DFT results

r²SCAN gives CeTa3O9 (Pmmm) a net magnetic moment of 0.00 μB/atom.

GGA-PBE gives AgNbS2 (No. 194) a net magnetic moment of 0.00 μB/atom.

HSEsol predicts that LiSiP (No. 63) has a net magnetic moment of 0.00 μB/atom.

In the lab, Sr2FeMoO6 (I4/m) shows a saturation moment per atom of 0.36 μB (low temperature). r2SCAN+U predicts that Sr2FeMoO6 (I4/m) has a net magnetic moment of 0.40 μB/atom.

GGA-PBE gives Li3Mg2Si (No. 194) a net magnetic moment of 0.00 μB/atom.

r²SCAN predicts that Hf3Os2CuBe (No. 107) has a net magnetic moment of 0.00 μB/atom.

HSE06 predicts that ordered LiSr0.5Ca0.5F3 (No. 8) has a net magnetic moment of 0.00 μB/atom.

r²SCAN predicts that NbRhPd2 (No. 123) has a net magnetic moment of 0.00 μB/atom.